Calculated properties

transition-state theory on r2SCAN+rVV10 with PBEsol's prefactor predicts that a Pt monomer at a close-packed step on Nb(110) (remark: this method missed its lab check on barriers; the program warned about an electronic state; the slab's magnetism may be an artefact) has a jump rate per path over the step edge to the lower terrace at 25 °C of 4.8e-07 s⁻¹, a jump rate per path over the step edge to the lower terrace at 100 °C of 0.0024 s⁻¹, a jump rate per path over the step edge to the lower terrace at 250 °C of 39 s⁻¹ and a jump rate per path over the step edge to the lower terrace at 400 °C of 8400 s⁻¹. transition-state theory on RPBE with PBEsol's prefactor predicts that an isolated Bi adatom at the A step of stepped Pt(111) (square microfacet) (remark: the same calculation in r2SCAN+rVV10 missed its lab check on barriers) has a jump rate per path over the step edge to the lower terrace at 25 °C of 5600 s⁻¹, a jump rate per path over the step edge to the lower terrace at 100 °C of 280000 s⁻¹, a jump rate per path over the step edge to the lower terrace at 250 °C of 2.4e+07 s⁻¹ and a jump rate per path over the step edge to the lower terrace at 400 °C of 2.8e+08 s⁻¹.